formula; system; theory; remark; result
H-terminated Si(100)-(2×1), one H per surface dimer atom; reaction Si-H* + PH2(tBu) → Si-PH(tBu)* + H2 (PH2(tBu) = (tert-butyl)phosphine), 1.18 nm² supercell; ωB97M-V//r2SCAN+rVV10; r2SCAN+rVV10 missed its lab check on barriers; "surface reaction barrier starting from the adsorbed state 2.30 eV; ETS relative to the separated reactants 1.87 eV"
α-cristobalite SiO₂(101) with 4.9 single Si-OH groups per nm²; "reaction O-Zr(C5H5)(NMe2)2* + O3 → O-Zr(C5H5)(NMe2)(NMeCH2-OOOH)* (oxidant's insertion; following O-H* + ZrCp(NMe2)3 → O-Zr(C5H5)(NMe2)2* + HNMe2; the grafted Zr is bonded to one O of the surface), 1.63 nm² surface cell"; RPBE//r2SCAN+rVV10; "not checked against measurements; a lower path may exist; an electron probably moves on adsorption; one determinant describes ozone poorly; the surface has already gained unpaired spins"; barrier height referenced to the adsorbed state 0.46 eV